Crystal & Space group & Case & Method & Result \\
\hline
LaY4AlO9 & Cm & - & DFT (PBEsol) & theoretical band gap 3.62 eV \\
cubic ZrCo$_{5}$ & F$\bar{4}$3m & uniaxial strain ε = -1.2% along [111] & HSE06 hybrid DFT & net spin moment 1.32 μ_B/atom \\
rhombohedral Co$_{2}$NiAl$_{4}$ & R$\bar{3}$m & - & DFT-LDA & formation enthalpy -0.60 eV atom⁻¹ \\
trigonal Ni$_{2}$AgCuSn$_{4}$ & P$\bar{3}$m1 & - & DFT (PBEsol) & lowest ω$_{opt}$(Γ) (< 0 if imaginary) 66.16 cm^-1 \\
triclinic C$_{10}$H$_{22}$MnN$_{4}$O$_{16}$P$_{4}$ & P$\bar{1}$ & at a pressure of 5 GPa & r²SCAN+rVV10 & net spin moment 0.09 μ_B/atom \\
monoclinic C$_{6}$H$_{9}$BF$_{3}$NO & P2$_{1}$/c & - & vdW-DF-C09 & theoretical smallest direct gap 3.491 eV \\
ZrSnSe4 & - & sheet & LDA (VWN)+SOC & theoretical band gap 0.00 eV \\
trigonal In$_{3}$Al$_{3}$N$_{5}$Sb & P3m1 & - & r2SCAN meta-GGA & crystallographic density D$_{x}$ 5.546 g/cm^3; mean NN distance 2.051 Å; lattice parameter along the a axis 3.248 Å; c-axis lattice parameter 20.23 Å; mean N-site bond distance (CN = 4) 2.022 Å \\